Task: estimate the HSE03 result for LuTlS2 (space group R-3m).
Answer: calculated E$_{g}$ (direct) 3.038 eV

Task: estimate the SevenNet-0 (machine-learned potential) result for Ba3SrNb2O9 (space group P-3m1) (-3% biaxial strain in the (10-10) plane).
Answer: strain-induced change in total energy 13.88 meV/atom and mean biaxial stress (tension positive) -4.584 GPa

Q: What does DFT-LDA give for Sr$_{3}$CaLi$_{2}$ (space group #123)?
A: The calculated bandgap energy is 0.0 eV.

Q: What does r2SCAN50 give for ZnTiF$_{6}$ (space group #225) (biaxially strained by +3% in the (001) plane, cell otherwise fixed)?
A: The calculated E$_{g}$ (direct) is 10.88 eV.

Q: What does optB86b-vdW give for CaZn2AlGa (space group F222)?
A: The DOS within ~0.4 eV of E$_{F}$ is 0.346 states/eV per atom.

Task: estimate the HSE result for YZrIr$_{2}$Al (space group #119) (+2.4% strain applied along the [001] axis) (remark: without LO-TO splitting).
Answer: highest optical phonon frequency at Γ 351 cm⁻¹

Task: estimate the PET-OMAD-S (machine-learned potential) result for In2B4P3Sb3 (space group P3m1) (remark: without LO-TO splitting).
Answer: highest optical phonon frequency at Γ 721 cm⁻¹

Task: estimate the r²SCAN result for AgNi$_{2}$AlO$_{4}$ (space group #121).
Answer: atomic volume 12 A^3/atom

Task: estimate the HSE result for Ag$_{4}$Zn$_{2}$InGa (space group #65) (+1.5% [001] uniaxial strain, lateral dimensions fixed).
Answer: calculated bandgap energy 0.0 eV

Task: estimate the HSE03 result for Mn4BC (space group I422) (remark: doubtful: the cell and its end members may not have kept one structure).
Answer: mixing energy relative to Mn$_{2}$B and Mn$_{2}$C in the I4/mcm structure 411.1 meV/atom

Task: estimate the DFT-LDA result for YFe$_{2}$GeSi (space group #107).
Answer: DOS within ~0.2 eV of E$_{F}$ 0.972 states/eV per atom and largest atomic spin magnetic moment 0.000 μ_B

Q: What does HSE give for Cs$_{2}$LiAlCl$_{6}$ (space group #225)?
A: The ΔE$_{f}$ is -1.9 eV atom⁻¹.

Task: estimate the r²SCAN result for W$_{2}$Ru$_{3}$Cu$_{3}$ (space group #38).
Answer: DOS within ~0.2 eV of E$_{F}$ 0.628 states/eV per atom

Q: What does HSE give for SrMg (space group Pmma)?
A: The atomic volume is 37 A^3/atom.

Q: What does r²SCAN give for LaScIn$_{2}$O$_{6}$ (space group #148) (+1.6% [11$\bar{2}$0] uniaxial strain, lateral dimensions fixed)?
A: The strain-induced change in total energy is 2.851 meV/atom and the uniaxial stress (tension positive) is 3.729 GPa.

Task: estimate the PET-MAD-S 1.6 (machine-learned potential) result for Ba$_{4}$S$_{3}$O (space group #12).
Answer: atomic volume 29 A^3/atom